Calculated properties

At the transition-state theory on rev-vdW-DF2//r2SCAN+rVV10 level, tricarbonyl(2,3-dimethylbutadiene)ruthenium adsorbed on a full inhibitor layer of butanethiol (bound by BuSH → C4H9S* + ½ H2; 6.1 per nm²), less one molecule per cell, on clean Cu(111) (1.48 nm² slab cell, gas phase at 10 Pa) (remark: not checked against measurements; with estimated vibrations) shows a log10 of the equilibrium fractional coverage by the intact molecule, ignoring reactions (250 °C) of -10.4.

At the transition-state theory on r2SCAN+rVV10 level, MoO2Br2 adsorbed on a-MoO3 with 4.1 OH/nm² (Mo native oxide model) (1.46 nm² slab cell, gas phase at 10 Pa) (remark: not checked against measurements; one patch of a glass that a learned potential made) shows a log10 of the equilibrium fractional coverage by the intact molecule, ignoring reactions (250 °C) of -5.4.

At the transition-state theory on HSE06-D3(BJ)//r2SCAN+rVV10 level, Mo(CO)6 adsorbed on dried amorphous SiO2, with strained, exposed Si and 1.4 free OH per nm² (1.45 nm² cell, gas at 10 Pa) (remark: not checked against measurements; one patch of a glass that a learned potential made; the slab has a lower form) shows a log10 of the equilibrium fractional coverage by the intact molecule, ignoring reactions (250 °C) of -6.6.

According to transition-state theory on r2SCAN+rVV10, MoCl5 adsorbed on a full inhibitor layer of acetic acid (bound by AcOH → C2H3O* + O* + ½ H2; 3.9 per nm²), less one molecule per cell, on bare Mo(110) (1.54 nm² cell, gas at 10 Pa) (remark: not checked against measurements; with estimated vibrations) has a log10 of the equilibrium fractional coverage by the intact molecule, ignoring reactions (400 °C) of 0.0.

At the transition-state theory on optB88-vdW//r2SCAN+rVV10 level, tricarbonyl(trimethylenemethane)ruthenium adsorbed on a full inhibitor layer of trimethoxy(propyl)silane (bound by Si(nPr)(OMe)3 → SiC5H13O2* + CH2O* + ½ H2; 2.0 per nm²) on clean W(110) (1.48 nm² slab cell, gas phase at 10 Pa) (remark: not checked against measurements; with estimated vibrations) shows a log10 of the equilibrium fractional coverage by the intact molecule, ignoring reactions (250 °C) of -6.3.

At the transition-state theory on ωB97M-V//r2SCAN+rVV10 level, bis(2,4-dimethylpentadienyl)ruthenium adsorbed on NH2/NH3-terminated AlN(0001), with NH2 on 3/4 and NH3 on 1/4 of the topmost Al atoms (1.00 nm² slab cell, gas phase at 10 Pa) (remark: not checked against measurements; the polar slab has an unscreened field) shows a log10 of the equilibrium fractional coverage by the intact molecule, ignoring reactions (250 °C) of -6.1.

According to transition-state theory on optB88-vdW//r2SCAN+rVV10, bis(cyclopentadienyl)dimethylhafnium adsorbed on a full inhibitor layer of acetylacetone (enol) (bound by Hacac + OH* → C5H7O2* + H2O; 3.3 per nm²), less one molecule per cell, on a-HfO2 with a surface OH coverage of 6.7 per nm² (1.19 nm² slab cell, gas phase at 10 Pa) (remark: not checked against measurements; one patch of a glass that a learned potential made; with estimated vibrations) has a log10 of the equilibrium fractional coverage by the intact molecule, ignoring reactions (250 °C) of -7.1.

According to transition-state theory on HSE06-D3(BJ)//r2SCAN+rVV10, HfCl4 adsorbed on a full inhibitor layer of acetic acid (bound by AcOH + NH2* → C2H3O2* + NH3; 4.3 per nm²), less one molecule per cell, on a-Si3N4 with 4.3 NH2/nm² and 4.3 NH/nm² (1.16 nm² slab cell, gas phase at 10 Pa) (remark: not checked against measurements; one patch of a glass that a learned potential made; the slab has a lower form; with estimated vibrations) has a log10 of the equilibrium fractional coverage by the intact molecule, ignoring reactions (250 °C) of 0.0.

According to transition-state theory on rev-vdW-DF2//r2SCAN+rVV10, (2,4-dimethylpentadienyl)(ethylcyclopentadienyl)ruthenium adsorbed on a full inhibitor layer of acetic acid (bound by AcOH → C2H3O2* + ½ H2; 7.6 per nm²) on clean Ru(0001) (1.57 nm² slab cell, gas phase at 10 Pa) (remark: not checked against measurements; with estimated vibrations) has a log10 of the equilibrium fractional coverage by the intact molecule, ignoring reactions (250 °C) of -11.9.

According to transition-state theory on rev-vdW-DF2//r2SCAN+rVV10, MoO2Cl2 adsorbed on a full inhibitor layer of chlorotrimethylsilane (bound by SiMe3Cl + H* → SiC3H9* + HCl; 2.7 per nm²) on amorphous Al2O3 with 7.2 OH per nm² (1.11 nm² cell, gas at 10 Pa) (remark: not checked against measurements; one patch of a glass that a learned potential made; the slab has a lower form; with estimated vibrations) has a log10 of the equilibrium fractional coverage by the intact molecule, ignoring reactions (400 °C) of -10.8.

According to transition-state theory on optB88-vdW//r2SCAN+rVV10, bis(ethylcyclopentadienyl)ruthenium adsorbed on a full inhibitor layer of CF3COOH (bound by CF3COOH → C2O2F3* + ½ H2; 5.6 per nm²), less one molecule per cell, on TiN(100) (clean surface) (1.78 nm² slab cell, gas phase at 10 Pa) (remark: not checked against measurements; with estimated vibrations) has a log10 of the equilibrium fractional coverage by the intact molecule, ignoring reactions (250 °C) of -6.6.

At the transition-state theory on r2SCAN+rVV10 level, tricarbonyl(trimethylenemethane)ruthenium adsorbed on a full inhibitor layer of trimethoxy(propyl)silane (bound by Si(nPr)(OMe)3 → SiC6H15O3* + ½ H2; 1.8 per nm²) on clean Pt(111) (1.67 nm² slab cell, gas phase at 10 Pa) (remark: not checked against measurements; with estimated vibrations) shows a log10 of the equilibrium fractional coverage by the intact molecule, ignoring reactions (250 °C) of -8.8.

At the transition-state theory on ωB97M-V//r2SCAN+rVV10 level, (dimethylamino)trimethylsilane adsorbed on OH/H-terminated Si(100)-(2×1) (one of each per dimer, all OH on the same side of the dimer row) (1.18 nm² slab cell, gas phase at 10 Pa) (remark: not checked against measurements) shows a log10 of the equilibrium fractional coverage by the intact molecule, ignoring reactions (250 °C) of -6.9.